Simulation summary

formula  case  theory  remark  binding energy to the wall (positive if they attract) [eV]  size of its energy difference between the two domains [eV]
Lu in place of Al at the 180° domain wall on (10-10) in wurtzite AlN  the zigzag inversion boundary IDB*, charge 0, one defect per 185 Å² of wall  LDA on r²SCAN+rVV10 geometries  not checked against measurements  0.060  0.000
Sc in place of Al paired with a vacancy of N at the 180° domain wall on (21-30) in wurtzite AlN  an IDB* with a kink every 2½ cells, whose step moves those kinks, charge +1, defect at (0.333, 0.667, 0) and (-0.333, 0.333, 0) of the non-polar parent's cell, one defect per 123 Å² of wall  LDA on r²SCAN+rVV10 geometries  not checked against measurements; uncorrected for its images' field, which can attract the wall  0.365  0.001